{"compound": "pristine rutile SnO2(110)", "system": "reaction Sn(HCOO)4* + 4 H* (on O) → Sn vacancy holding 4 H + Sn(HCOO)4(g) at a top Sn atom (originally bonded to 5 O), 1.29 nm^2 surface supercell", "method": "RPBE//r2SCAN+rVV10", "remark": "not checked against measurements; a state may be metastable; sensitive to the slab's thickness; the last uptake includes an O atom's return to its site", "ΔE_des of the etch product [eV]": 0.40}
{"compound": "reaction Si(OSiH3)F2-OSiH3 + HF + HCl (aq, Si-O cleavage, SiO2 cluster model)", "system": "3 extra explicit H2O, [preassociated etchant] = 1 M, associative mechanism", "method": "LC-ωPBE-D3(BJ)/SMD//B3LYP-D4", "remark": "this method missed its lab check", "Gibbs energy change ΔG for forming the prereaction complex from the separated reactants at 25 °C [kJ/mol]": 23.8, "first transition-state free energy with respect to infinitely separated reactants (silicon–fluorine bond formation and hydrogen transfer, 25 °C) [kJ/mol]": 52.2, "ΔG for forming the first intermediate, an adduct, from the separate reactants at 25 °C [kJ/mol]": 44.5, "G(TS2) − G(separated reactants) for H transfer at 25 °C [kJ/mol]": 45.0, "ΔG of the second intermediate vs. separated reactants (adduct, 25 °C) [kJ/mol]": 43.3, "G(TS3, Si-O breaking) − ΣG(isolated reactants) at 25 °C [kJ/mol]": 53.0}
{"compound": "Zr(NEtMe)4 adsorbed on Mo(110), with half a layer of O in threefold hollows (2×1)", "system": "undissociated, 0.55 molecules/nm²", "method": "rev-vdW-DF2", "remark": "not checked against measurements; at best metastable, as a reacted form is lower in r2SCAN+rVV10", "adsorption energy (negative if bound) [eV]": -2.03}
{"compound": "a shorted capacitor of tetragonal (P4mm) PbTiO3 (001) between Pd(001) electrodes", "system": "17 cation planes thick, ending in TiO2, fcc Pd strained to fit the film, abrupt single-domain model", "method": "r2SCAN+rVV10", "remark": "not checked against measurements; carriers spilled into the film in r2SCAN+rVV10, so barriers and fields reflect a pinned band edge, not the interface", "out-of-plane polarization of the mid-film structure, evaluated at zero field [μC cm⁻²]": 74.9, "electric displacement D at the film center [μC cm⁻²]": 72.9}